DFT results

formula, theory, remark, interfacial binding energy (Eb) [meV/Å^2], interlayer separation [Å], dipole-induced potential step at the interface [eV]
BiBrTe/SnS2 bilayer, r²SCAN+rVV10, -, 11.81, 3.604, -0.055
SnS on MoSSe, r²SCAN+rVV10, -, 19.38, 3.411, -0.06
BiBrTe/MoSi2N4 bilayer, r²SCAN+rVV10, -, 14.64, 3.555, 0.115
HfSeS/WSeS bilayer, r²SCAN+rVV10, -, 15.51, 3.375, 0.007
MgAl2S4/MoTe2 bilayer, r²SCAN+rVV10, -, 14.14, 3.746, -0.119
MoSSe on ZrS2, r²SCAN+rVV10, -, 15.69, 3.416, -0.081
SnS/ZrNI bilayer, r²SCAN+rVV10, -, 16.28, 3.589, 0.122
MoSeTe on In2Se3-oct, r²SCAN+rVV10, "unreliable, as it has next to no gap", 15.63, 3.668, -0.562